Relaxed structures from a DFT study of a Si vacancy near the interface of ZrO2/SiO2 on Si(001)

They can include metastable forms and reference structures, such as a clean host or a free molecule. Learned potentials proposed many of the starting structures, and made any amorphous part.

A periodic cell (H4O130Si121Zr33, charge -1, net moment 1 μB), relaxed in r2SCAN:
288
Lattice="10.8885 0 0 0 10.8885 0 1.0815 -0.3679 38.1182" pbc="T T T"
O 2.903 2.688 0.162
O 8.375 8.084 0.233
Si 4.077 3.818 0.339
Si 9.512 9.246 0.336
Si 2.051 7.021 0.434
Si 1.637 1.701 0.468
Si 4.148 9.352 0.479
Si 7.55 1.781 0.624
Si 7.264 6.943 0.568
Si 9.22 3.56 0.666
Si 0.299 8.119 1.615
Si 2.87 0.014 1.682
Si 5.711 2.746 1.722
Si 8.515 -0.004 1.766
Si 3.077 5.433 1.772
Si 5.678 8.156 1.802
Si 0.15 2.746 1.901
Si 8.378 5.366 1.886
Si 4.313 1.332 3.059
Si 1.609 4.135 3.13
Si 9.874 6.769 3.103
Si 1.59 9.486 3.087
Si 7.074 9.54 3.102
Si 9.826 1.27 3.234
Si 6.957 4.091 3.219
Si 4.385 6.77 3.197
Si 2.966 2.717 4.439
Si 8.442 8.137 4.425
Si 8.386 2.684 4.474
Si 2.976 8.142 4.5
Si 0.293 10.809 4.54
Si 5.653 10.83 4.475
Si 5.68 5.446 4.619
Si 0.343 5.479 4.571
Si 1.642 1.339 5.835
Si 7.024 1.317 5.8
Si 9.779 4.07 5.803
Si 9.782 9.461 5.84
Si 4.266 4.066 5.889
Si 7.074 6.854 5.879
Si 4.368 9.416 5.929
Si 1.756 6.781 6
Si 8.392 -0.028 7.14
Si 5.666 2.678 7.138
Si 2.985 -0.025 7.2
Si 0.227 2.702 7.16
Si 8.418 5.432 7.164
Si 0.251 8.12 7.214
Si 5.662 7.992 7.409
Si 3.159 5.431 7.479
Si 9.667 1.402 8.486
Si 1.554 4.093 8.511
Si 6.893 4.176 8.454
Si 1.556 9.541 8.539
Si 7.031 9.543 8.5
Si 4.309 1.379 8.552
Si 9.732 6.804 8.565
Si 5.265 5.734 9.344
Si 11 0.008 9.848
Si 8.256 2.78 9.842
Si 5.689 0.019 9.874
Si 2.916 2.77 9.861
Si 11.083 5.436 9.898
Si 2.911 8.201 9.911
Si 8.336 8.184 9.89
Si 6.773 6.821 11.021
Si 1.505 1.394 11.094
Si 4.283 4.254 11.103
Si 9.621 4.114 11.191
Si 1.538 6.846 11.233
Si 4.316 9.559 11.207
Si 6.979 1.4 11.282
Si 9.656 9.556 11.276
Si 2.905 0.101 12.408
Si 11.001 2.688 12.444
Si 8.176 5.502 12.457
Si 5.6 2.827 12.565
Si 2.93 5.532 12.584
Si 5.641 8.183 12.603
Si 11.046 8.196 12.588
Si 8.282 -0.003 12.697
Si 1.476 4.084 13.712
Si 1.613 9.621 13.758
Si 4.223 1.385 13.879
Si 9.734 1.351 13.943
Si 9.592 6.836 13.854
Si 6.941 4.16 13.986
Si 4.21 6.939 14.042
Si 6.948 9.505 14.136
Si 10.828 5.23 15.013
Si 2.576 2.556 15.061
Si 0.521 0.217 15.173
Si 8.655 3.008 15.168
Si 3.243 8.804 15.212
Si 5.042 10.458 15.194
Si 5.803 5.79 15.314
Si 8.178 7.871 15.453
O 1.535 1.42 15.626
O 9.767 4.125 15.673
O 6.999 6.797 15.801
H 0.681 5.925 16.093
O 3.034 3.345 16.417
O 8.09 2.259 16.516
H 5.322 0.001 16.597
O 11.17 10.287 16.586
O 5.098 5.399 16.74
O 2.466 8.679 16.696
O 8.88 8.117 16.942
Si 1.258 9.387 17.534
Si 7.829 2.749 18.03
Si 2.555 3.411 17.954
O 6.426 3.555 18.01
O 9.992 5.95 18.021
O 1.033 4.015 18.063
Si 5.271 4.675 18.158
Si 9.752 7.545 18.191
O 11.194 8.279 18.234
O 9.197 3.505 18.511
O 2.624 1.936 18.596
Si 10.473 4.527 18.64
O 3.778 4.243 18.66
O 1.946 10.278 18.706
O 7.493 1.511 18.994
O 5.888 5.618 19.334
Si 2.037 0.776 19.531
O 8.984 7.792 19.64
O 11.425 1.265 19.939
O 6.628 10.127 20.029
O 10.719 4.753 20.222
Si 7.521 0.585 20.299
O 9.101 0.251 20.537
Si 6.367 5.221 20.832
O 2.923 0.592 20.876
Si 10.378 1.031 21.119
O 7.822 4.579 21.095
Si 9.19 8.028 21.236
Zr 5.964 8.831 21.346
O 5.297 4.166 21.488
O 6.351 6.68 21.564
O 10.383 8.968 21.607
O 7.046 1.261 21.685
O 3.264 5.765 21.743
Zr 9.724 4.484 21.842
O 10.023 2.422 21.941
O 4.119 8.246 21.974
O 9.321 6.62 22.096
O 7.85 8.615 22.063
O 2.865 3.152 22.204
Si 3.909 4.37 22.254
O 1.53 7.66 22.255
O 11.047 0.291 22.405
Si 3.008 7.178 22.469
O 5.333 10.327 22.634
Zr 3.164 1.028 22.792
O 11.304 4.818 23.198
Zr 0.673 9.227 23.194
Zr 7.585 6.647 23.382
O 2.568 9.966 23.362
Zr 6.585 0.876 23.594
O 4.89 1.969 23.675
O 1.624 1.809 23.815
O 3.871 4.59 23.913
O 6.473 5.023 23.924
Zr 10.439 1.545 24.043
O 8.864 4.883 23.995
O 8.418 2.004 24.08
O 3.339 7.197 24.136
O 5.886 7.63 24.127
Zr 1.863 3.83 24.22
Zr 4.431 9.212 24.22
Zr 10.431 6.025 24.818
O 11.463 7.841 24.782
O 10.648 10.614 24.843
O 8.729 7.463 24.858
O 6.258 10.154 24.952
Zr 7.53 3.632 25.138
Zr 5.036 5.942 25.091
O 3.738 0.303 25.189
O 10.997 3.092 25.337
O 6.595 1.685 25.634
O 1.388 5.471 25.555
Zr 4.546 2.205 25.832
O 2.721 3.031 25.988
O 5.602 4.019 26.054
Zr 2.142 7.307 26.137
O 3.734 8.745 26.141
O 6.713 6.275 26.446
O 3.764 6.017 26.642
O 8.61 9.772 26.621
O 9.789 6.003 26.703
Zr 6.81 -0.223 26.852
Zr 8.31 7.593 26.879
Zr 10.531 10.412 26.92
O 1.496 0.787 27.007
O 8.015 3.748 27.046
O 1.306 9.127 27.015
Zr 3.056 10.456 27.041
O 9.947 1.465 27.154
Zr 0.955 2.739 27.247
O 4.74 0.879 27.475
O 6.493 8.839 27.698
Zr 6.518 4.908 28.029
O 9.995 7.964 28.133
O 1.878 6.847 28.196
O 7.296 1.128 28.318
O 10.416 3.935 28.333
O 2.275 3.751 28.456
Zr 8.92 2.485 28.564
O 4.927 3.656 28.601
Zr 3.372 5.466 28.652
O 8.042 6.192 28.687
Zr 9.982 5.885 28.896
O 5.226 6.391 28.999
O 2.839 9.653 29.023
O 10.637 10.344 29.038
Zr 0.86 8.525 29.146
Zr 5.63 1.862 29.376
O 0.888 1.885 29.539
O 7.324 3.463 29.575
Zr 5.803 8.331 29.561
O 5.436 10.502 29.849
O 3.733 1.498 30.041
O 11.06 6.976 30.287
Zr 2.355 2.96 30.379
O 9.255 1.85 30.469
O 2.88 5.109 30.539
O 7.415 8.208 30.575
Zr 3.613 10.349 30.708
Zr 10.906 0.487 30.784
O 9.579 4.646 30.934
O 4.461 8.478 31.099
O 0.989 9.382 31.065
O 5.868 2.494 31.438
Zr 7.944 3.245 31.604
O 1.969 0.887 31.805
O 1.077 3.681 31.88
Si 7.729 8.411 32.149
O 3.548 3.391 32.248
Si 10.601 4.507 32.169
O 7.102 4.946 32.291
O 9.197 7.869 32.416
Zr 11.196 7.907 32.368
O 9.893 0.065 32.487
O 2.446 7.218 32.466
O 7.465 9.957 32.523
Si 4.859 2.598 32.72
Zr 2.549 5.182 32.682
O 7.837 1.704 32.841
O 11.25 5.834 32.811
O 3.203 9.845 32.906
O 6.541 7.59 32.981
Si 8.423 0.238 33.143
O 4.279 1.117 33.083
Si 2.761 0.49 33.194
O 4.767 5.941 33.194
Zr 4.101 7.971 33.206
O 9.793 3.601 33.285
Si 6.414 5.94 33.331
O 5.465 3.303 34.059
O 11.215 8.724 34.173
O 1.943 0.783 34.519
O 2.445 5.204 34.639
O 7.223 5.832 34.741
O 8.287 0.061 34.763
Si 10.014 3.436 34.949
O 3.426 7.608 35.046
O 11.537 2.875 35.292
O 3.512 2.533 35.533
O 8.811 2.507 35.458
O 9.677 4.912 35.498
O 9.277 7.465 35.47
Si 5.141 2.784 35.596
Si 10.771 8.136 35.611
O 6.226 1.553 35.722
Si 1.983 1.943 35.669
Si 8.52 6.05 35.717
Si 2.453 6.444 35.685
Si 7.841 1.239 35.784
O 11.835 6.967 35.951
O 5.474 3.78 36.841
O 10.846 9.212 36.848
O 1.905 1.242 37.124
O 2.889 5.869 37.133
O 7.918 5.963 37.218
O 8.192 0.785 37.279
H 10.762 3.619 37.445
H 5.878 9.563 37.386
O 4.152 7.85 38.093

A periodic cell (H4O130Si121Zr33, charge -1, net moment 1 μB), relaxed in r2SCAN:
288
Lattice="10.8885 0 0 0 10.8885 0 1.0815 -0.3679 38.1182" pbc="T T T"
O 2.92 8.213 0.005
O 2.804 2.691 0.162
O 8.261 8.062 0.217
Si 3.999 3.793 0.349
Si 9.401 9.218 0.339
Si 1.547 1.692 0.456
Si 7.141 6.928 0.545
Si 1.925 6.992 0.451
Si 4.024 9.334 0.479
Si 7.456 1.74 0.632
Si 9.12 3.526 0.66
Si 0.15 8.086 1.639
Si 2.76 0.006 1.672
Si 5.613 2.684 1.738
Si 8.243 5.335 1.848
Si 2.99 5.414 1.766
Si 5.571 8.147 1.793
Si 8.411 10.845 1.793
Si 10.939 2.716 1.891
Si 4.211 1.272 3.083
Si 1.513 4.112 3.103
Si 9.662 6.746 3.114
Si 1.457 9.492 3.052
Si 6.956 9.507 3.14
Si 9.734 1.249 3.24
Si 6.878 4.04 3.211
Si 4.289 6.76 3.186
Si 2.877 2.697 4.42
Si 2.848 8.158 4.432
Si 8.298 2.643 4.503
Si 0.168 5.445 4.482
Si 8.235 8.09 4.543
Si 5.539 10.766 4.543
Si 5.597 5.407 4.581
Si 0.183 10.788 4.559
Si 1.556 1.342 5.817
Si 6.925 1.287 5.844
Si 9.7 4.049 5.806
Si 4.182 4.058 5.837
Si 1.54 6.791 5.812
Si 9.648 9.453 5.865
Si 6.815 6.763 6.038
Si 4.207 9.324 5.972
Si 2.932 0.012 7.191
Si 0.223 2.743 7.182
Si 5.615 2.73 7.159
Si 8.379 5.432 7.2
Si 3.096 5.663 7.168
Si 11.086 8.146 7.184
Si 8.232 10.769 7.212
Si 4.95 7.486 7.875
Si 1.664 4.216 8.441
Si 9.679 1.33 8.472
Si 7 4.083 8.522
Si 6.819 9.341 8.53
Si 1.569 9.536 8.516
Si 4.321 1.373 8.552
Si 9.738 6.815 8.565
Si 5.7 5.67 9.689
Si 3.179 8.243 9.672
Si 11.07 0.013 9.843
Si 2.991 2.851 9.819
Si 5.746 0.043 9.889
Si 8.379 2.725 9.871
Si 0.281 5.481 9.864
Si 8.382 8.224 9.899
Si 1.593 1.436 11.051
Si 1.741 6.886 11.091
Si 9.741 4.124 11.178
Si 4.388 4.251 11.156
Si 7.036 6.841 11.225
Si 4.385 9.583 11.2
Si 7.065 1.392 11.297
Si 9.744 9.569 11.273
Si 2.986 0.136 12.39
Si 11.103 2.698 12.434
Si 11.214 8.208 12.508
Si 5.716 2.826 12.594
Si 8.393 5.49 12.573
Si 3.026 5.574 12.566
Si 5.724 8.22 12.627
Si 8.372 -0.003 12.709
Si 1.584 4.098 13.69
Si 1.706 9.649 13.739
Si 4.32 1.389 13.881
Si 9.825 1.369 13.932
Si 9.81 6.864 13.892
Si 7.056 4.157 14.021
Si 4.302 6.962 14.049
Si 7.042 9.524 14.157
Si 2.668 2.566 15.05
Si 10.984 5.226 15.059
Si 0.601 0.229 15.159
Si 8.77 3.013 15.194
Si 3.327 8.828 15.209
Si 5.133 10.475 15.211
Si 5.909 5.807 15.308
Si 8.302 7.89 15.441
O 1.62 1.432 15.605
O 9.888 4.131 15.685
O 7.137 6.79 15.761
H 0.873 5.845 16.158
O 3.095 3.361 16.412
O 8.221 2.247 16.541
H 5.391 0.036 16.612
O 11.244 10.304 16.576
O 5.188 5.449 16.737
O 2.537 8.702 16.686
O 8.961 8.138 16.947
Si 1.329 9.405 17.528
Si 7.907 2.764 18.035
Si 2.627 3.423 17.954
O 6.512 3.581 17.958
O 10.074 5.966 18.018
O 1.107 4.026 18.092
Si 5.352 4.691 18.139
Si 9.829 7.559 18.195
O 11.269 8.297 18.235
O 9.265 3.527 18.536
O 2.694 1.949 18.597
O 3.861 4.252 18.641
Si 10.544 4.547 18.656
O 2.009 10.296 18.702
O 7.53 1.547 19.012
O 5.957 5.617 19.332
Si 2.094 0.793 19.531
O 9.048 7.798 19.638
O 0.59 1.283 19.932
O 6.67 10.143 20.025
O 10.771 4.787 20.238
Si 7.566 0.598 20.302
O 9.15 0.268 20.522
Si 6.395 5.227 20.841
O 2.971 0.605 20.879
Si 10.426 1.046 21.109
O 7.848 4.587 21.119
Si 9.221 8.036 21.237
Zr 5.988 8.848 21.339
O 5.315 4.177 21.485
O 6.368 6.689 21.565
O 10.4 8.989 21.619
O 7.093 1.261 21.695
O 3.283 5.776 21.74
Zr 9.756 4.498 21.845
O 10.058 2.433 21.934
O 4.144 8.257 21.973
O 9.349 6.632 22.102
O 7.872 8.62 22.051
O 2.88 3.163 22.202
O 1.552 7.676 22.249
Si 3.925 4.38 22.252
O 11.097 0.309 22.395
Si 3.029 7.191 22.465
O 5.364 10.333 22.631
Zr 3.18 1.042 22.799
O 11.325 4.833 23.205
Zr 0.698 9.239 23.196
Zr 7.602 6.654 23.379
O 2.593 9.976 23.361
Zr 6.606 0.886 23.598
O 4.909 1.977 23.673
O 1.644 1.826 23.825
O 3.887 4.6 23.911
O 6.49 5.033 23.925
Zr 10.457 1.558 24.033
O 8.882 4.893 23.994
O 8.437 2.018 24.08
O 3.355 7.207 24.133
O 5.904 7.638 24.129
Zr 1.881 3.844 24.228
Zr 4.451 9.22 24.218
Zr 10.442 6.036 24.823
O 11.478 7.849 24.779
O 10.654 10.625 24.832
O 8.738 7.471 24.861
O 6.269 10.164 24.954
Zr 7.547 3.641 25.139
Zr 5.049 5.953 25.091
O 3.748 0.318 25.189
O 11.005 3.103 25.335
O 6.61 1.694 25.636
O 1.398 5.481 25.565
Zr 4.558 2.215 25.834
O 2.733 3.041 25.994
O 5.614 4.028 26.051
Zr 2.155 7.318 26.139
O 3.742 8.758 26.139
O 6.716 6.285 26.449
O 3.774 6.025 26.641
O 8.616 9.775 26.622
O 9.791 6.007 26.705
Zr 6.818 -0.216 26.856
Zr 8.312 7.598 26.881
Zr 10.536 10.424 26.913
O 1.496 0.796 26.999
O 1.308 9.135 27.012
Zr 3.058 10.467 27.038
O 8.018 3.756 27.051
O 9.945 1.474 27.152
Zr 0.951 2.746 27.245
O 4.743 0.887 27.476
O 6.49 8.848 27.699
Zr 6.514 4.912 28.027
O 9.994 7.964 28.136
O 1.887 6.859 28.197
O 7.293 1.132 28.323
O 10.413 3.94 28.335
O 2.267 3.753 28.457
Zr 8.918 2.49 28.567
O 4.92 3.661 28.589
Zr 3.369 5.465 28.651
O 8.038 6.194 28.687
Zr 9.976 5.886 28.899
O 5.219 6.393 29.001
O 2.831 9.666 29.023
O 10.63 10.348 29.028
Zr 0.855 8.528 29.146
Zr 5.619 1.867 29.374
O 0.868 1.888 29.532
O 7.31 3.461 29.573
Zr 5.779 8.337 29.556
O 5.425 10.512 29.852
O 3.718 1.508 30.034
O 11.055 6.975 30.287
Zr 2.331 2.962 30.379
O 9.241 1.854 30.472
O 2.864 5.111 30.537
O 7.389 8.205 30.566
Zr 3.603 10.36 30.708
Zr 10.886 0.487 30.779
O 9.554 4.651 30.931
O 4.44 8.486 31.1
O 0.961 9.384 31.065
O 5.843 2.498 31.439
Zr 7.921 3.246 31.602
O 1.946 0.892 31.793
O 1.048 3.686 31.879
Si 7.697 8.405 32.141
O 3.517 3.39 32.248
Si 10.572 4.512 32.171
O 7.058 4.946 32.263
O 9.164 7.859 32.406
Zr 11.163 7.912 32.369
O 9.866 0.058 32.479
O 2.411 7.225 32.466
O 7.437 9.953 32.512
Si 4.831 2.6 32.718
Zr 2.521 5.186 32.677
O 7.811 1.699 32.834
O 11.219 5.839 32.813
O 3.17 9.847 32.907
O 6.505 7.587 32.969
Si 8.395 0.232 33.134
O 4.25 1.116 33.075
Si 2.73 0.494 33.187
O 4.723 5.941 33.176
Zr 4.063 7.974 33.21
O 9.752 3.609 33.283
Si 6.37 5.936 33.306
O 5.427 3.303 34.063
O 11.156 8.734 34.174
O 1.897 0.79 34.5
O 2.407 5.2 34.634
O 7.174 5.813 34.714
O 8.252 0.049 34.753
Si 9.967 3.433 34.948
O 3.386 7.597 35.05
O 11.494 2.882 35.281
O 3.469 2.522 35.528
O 8.772 2.49 35.453
O 9.617 4.903 35.508
O 9.217 7.452 35.455
Si 5.099 2.771 35.596
Si 10.707 8.132 35.605
O 6.184 1.539 35.709
Si 1.935 1.944 35.656
Si 8.456 6.041 35.703
Si 2.4 6.438 35.682
Si 7.798 1.222 35.776
O 11.78 6.968 35.93
O 5.427 3.748 36.856
O 10.761 9.193 36.855
O 1.836 1.232 37.103
O 2.798 5.852 37.138
O 7.814 5.96 37.187
O 8.134 0.757 37.271
H 10.664 3.554 37.431
H 5.737 9.528 37.368

A periodic cell (H4O130Si121Zr33, charge -1, net moment 1 μB), relaxed in r2SCAN:
288
Lattice="10.8885 0 0 0 10.8885 0 1.0815 -0.3679 38.1182" pbc="T T T"
O 2.863 2.744 0.133
O 8.323 8.122 0.197
Si 4.044 3.866 0.31
Si 9.465 9.279 0.305
Si 1.607 1.746 0.442
Si 2.009 7.059 0.419
Si 7.211 6.982 0.531
Si 4.106 9.394 0.452
Si 7.519 1.806 0.6
Si 9.193 3.586 0.632
Si 2.835 0.068 1.646
Si 0.246 8.159 1.58
Si 5.68 2.785 1.678
Si 8.487 0.029 1.751
Si 8.328 5.396 1.826
Si 3.039 5.47 1.752
Si 5.64 8.204 1.774
Si 0.115 2.775 1.881
Si 4.278 1.395 3.019
Si 9.797 6.805 3.043
Si 1.532 9.55 3.029
Si 1.57 4.167 3.108
Si 7.039 9.582 3.084
Si 9.794 1.306 3.225
Si 6.941 4.109 3.18
Si 4.351 6.813 3.163
Si 5.626 0.026 4.425
Si 2.944 2.767 4.43
Si 2.913 8.21 4.41
Si 8.399 8.168 4.41
Si 0.261 -0.037 4.534
Si 8.359 2.714 4.477
Si 0.24 5.506 4.489
Si 5.665 5.468 4.557
Si 1.615 1.387 5.831
Si 6.983 1.368 5.816
Si 9.744 4.105 5.814
Si 1.621 6.847 5.834
Si 7.024 6.868 5.847
Si 4.311 9.51 5.808
Si 9.732 9.508 5.83
Si 4.247 4.146 5.861
Si 2.967 0.006 7.18
Si 8.326 -0.031 7.158
Si 0.253 2.775 7.182
Si 5.628 2.75 7.159
Si 8.378 5.471 7.182
Si 3.123 5.697 7.247
Si 5.46 7.988 7.225
Si 0.217 8.157 7.181
Si 4.315 1.384 8.548
Si 9.714 1.369 8.478
Si 1.664 4.225 8.462
Si 6.935 4.155 8.522
Si 1.629 9.472 8.523
Si 6.928 9.454 8.461
Si 9.744 6.815 8.561
Si 11.071 -0.034 9.842
Si 2.955 2.814 9.841
Si 5.692 -0.003 9.867
Si 8.324 2.731 9.87
Si 11.123 5.448 9.887
Si 5.549 5.533 9.887
Si 3.014 8.084 9.89
Si 8.337 8.184 9.876
Si 1.566 1.391 11.074
Si 9.691 4.094 11.197
Si 1.586 6.82 11.249
Si 6.968 6.82 11.233
Si 4.353 9.51 11.207
Si 7.014 1.351 11.29
Si 4.315 4.12 11.293
Si 9.692 9.535 11.27
Si 2.959 0.081 12.408
Si 11.058 2.657 12.448
Si 2.953 5.505 12.642
Si 8.337 5.464 12.584
Si 11.093 8.178 12.599
Si 8.325 -0.034 12.714
Si 5.671 2.722 12.673
Si 5.684 8.185 12.666
Si 1.517 4.036 13.748
Si 1.659 9.611 13.762
Si 4.27 1.307 13.948
Si 9.78 1.331 13.95
Si 7.011 4.121 14.037
Si 9.719 6.82 13.959
Si 4.248 6.913 14.075
Si 6.997 9.491 14.188
Si 2.616 2.509 15.094
Si 10.925 5.186 15.1
Si 0.554 0.188 15.187
Si 8.722 2.978 15.213
Si 3.27 8.768 15.238
Si 5.851 5.762 15.336
Si 5.081 10.4 15.268
Si 8.228 7.848 15.49
O 1.564 1.386 15.663
O 9.833 4.091 15.729
O 7.05 6.765 15.816
H 0.823 5.813 16.187
O 3.061 3.318 16.442
O 8.159 2.215 16.553
O 11.184 10.245 16.59
H 5.339 -0.054 16.674
O 2.475 8.64 16.71
O 5.125 5.381 16.754
O 8.895 8.106 16.989
Si 1.273 9.357 17.549
Si 2.588 3.385 17.982
O 6.473 3.548 18.004
O 10.019 5.926 18.033
Si 7.867 2.726 18.053
O 1.066 3.989 18.107
Si 5.306 4.653 18.168
Si 9.774 7.519 18.223
O 11.214 8.254 18.265
O 2.658 1.909 18.618
O 9.23 3.481 18.552
O 3.818 4.213 18.677
Si 10.503 4.509 18.669
O 1.963 10.257 18.712
O 7.499 1.496 19.012
O 5.914 5.6 19.343
Si 2.054 0.751 19.545
O 8.998 7.758 19.665
O 11.441 1.247 19.941
O 6.642 10.106 20.038
O 10.741 4.759 20.248
Si 7.534 0.564 20.312
O 9.116 0.236 20.543
Si 6.375 5.207 20.846
O 2.931 0.564 20.893
Si 10.392 1.018 21.123
O 7.829 4.567 21.115
Si 9.197 8.012 21.257
Zr 5.968 8.817 21.357
O 5.301 4.154 21.495
O 6.355 6.668 21.573
O 10.385 8.962 21.616
O 7.059 1.241 21.695
O 3.265 5.751 21.747
O 10.033 2.41 21.942
Zr 9.731 4.472 21.856
O 4.12 8.233 21.971
O 9.332 6.609 22.122
O 7.855 8.6 22.077
O 2.866 3.138 22.206
Si 3.91 4.356 22.258
O 1.531 7.649 22.256
O 11.064 0.283 22.409
Si 3.009 7.167 22.469
O 5.336 10.315 22.638
Zr 3.166 1.017 22.807
O 11.307 4.811 23.207
Zr 0.677 9.217 23.2
Zr 7.587 6.638 23.392
O 2.571 9.951 23.369
Zr 6.588 0.865 23.601
O 4.895 1.963 23.674
O 1.626 1.802 23.826
O 3.871 4.576 23.917
O 6.472 5.014 23.926
Zr 10.44 1.536 24.047
O 8.865 4.874 24.005
O 8.42 1.996 24.082
O 3.34 7.187 24.136
O 5.885 7.623 24.126
Zr 1.862 3.823 24.228
Zr 4.432 9.201 24.223
Zr 10.43 6.019 24.824
O 11.463 7.832 24.784
O 10.641 10.603 24.841
O 8.728 7.46 24.864
O 6.253 10.147 24.958
Zr 7.53 3.623 25.139
Zr 5.033 5.935 25.091
O 3.734 0.304 25.181
O 10.994 3.087 25.339
O 6.595 1.678 25.637
O 1.387 5.465 25.563
Zr 4.545 2.205 25.829
O 2.72 3.026 25.995
O 5.601 4.014 26.056
Zr 2.141 7.303 26.139
O 3.73 8.744 26.141
O 6.707 6.274 26.443
O 3.763 6.014 26.642
O 8.6 9.77 26.621
O 9.786 6 26.707
Zr 6.802 -0.224 26.857
Zr 8.303 7.593 26.881
Zr 10.521 10.408 26.92
O 1.484 0.784 27
O 8.011 3.749 27.045
O 1.299 9.126 27.01
Zr 3.046 10.458 27.033
O 9.935 1.462 27.148
Zr 0.948 2.736 27.25
O 4.731 0.879 27.471
O 6.48 8.836 27.694
Zr 6.51 4.909 28.027
O 9.99 7.968 28.127
O 1.878 6.85 28.196
O 7.286 1.128 28.32
O 10.408 3.933 28.331
O 2.264 3.753 28.455
Zr 8.912 2.484 28.559
O 4.916 3.661 28.597
Zr 3.368 5.464 28.651
O 8.035 6.194 28.683
Zr 9.975 5.883 28.893
O 5.22 6.391 28.999
O 2.829 9.659 29.014
O 10.625 10.346 29.034
Zr 0.855 8.527 29.141
Zr 5.618 1.865 29.371
O 0.876 1.885 29.527
O 7.313 3.465 29.566
Zr 5.784 8.334 29.554
O 5.423 10.508 29.843
O 3.719 1.504 30.032
O 11.053 6.979 30.28
Zr 2.337 2.964 30.377
O 9.246 1.859 30.466
O 2.866 5.113 30.536
O 7.401 8.217 30.558
Zr 3.598 10.358 30.7
Zr 10.892 0.491 30.778
O 9.564 4.659 30.919
O 4.44 8.485 31.089
O 0.979 9.389 31.057
O 5.85 2.503 31.426
Zr 7.928 3.255 31.593
O 1.953 0.897 31.794
O 1.055 3.687 31.873
Si 7.711 8.418 32.133
O 3.525 3.395 32.243
Si 10.582 4.519 32.157
O 7.075 4.958 32.257
O 9.178 7.874 32.401
Zr 11.179 7.914 32.356
O 9.874 0.071 32.478
O 2.426 7.227 32.456
O 7.447 9.964 32.507
Si 4.842 2.605 32.707
Zr 2.53 5.191 32.675
O 7.816 1.711 32.826
O 11.231 5.843 32.803
O 3.185 9.855 32.897
O 6.518 7.599 32.959
Si 8.401 0.246 33.13
O 4.265 1.123 33.072
Si 2.745 0.5 33.184
O 4.742 5.949 33.177
Zr 4.081 7.981 33.194
O 9.76 3.62 33.269
Si 6.39 5.948 33.303
O 5.452 3.318 34.04
O 11.194 8.747 34.152
O 1.923 0.799 34.504
O 2.422 5.222 34.632
O 8.255 0.07 34.748
O 7.204 5.836 34.707
Si 9.987 3.453 34.933
O 3.404 7.626 35.034
O 11.514 2.898 35.259
O 8.791 2.515 35.439
O 9.252 7.481 35.436
O 3.49 2.555 35.505
O 9.646 4.926 35.49
Si 1.961 1.969 35.644
Si 5.119 2.808 35.578
Si 10.742 8.159 35.587
O 6.203 1.577 35.716
Si 8.491 6.069 35.69
Si 2.426 6.466 35.672
Si 7.816 1.251 35.769
O 11.807 6.993 35.932
O 5.447 3.818 36.811
O 10.805 9.242 36.817
O 1.874 1.277 37.101
O 2.857 5.897 37.123
O 7.866 6.003 37.181
O 8.173 0.792 37.259
H 10.752 3.622 37.41
H 5.829 9.597 37.352
O 4.108 7.889 38.078
